| Compound | System | Theory | Remark | Al 2p3/2 core-level shift with respect to the substrate line [eV] |
|---|---|---|---|---|
| bare, unpassivated amorphous Al2O3 | surface Al atom (bonded to 4 O, and to O of the adsorbate; 2.4 Å below the adsorbate-free surface's top heavy atom) beside intact adsorbed H2O, 0.90 nm⁻² coverage | HSE06 ΔSCF on r2SCAN+rVV10 geometries | one small patch, and a learned potential made the glass; at best metastable, as a reacted form is lower | 0.38 |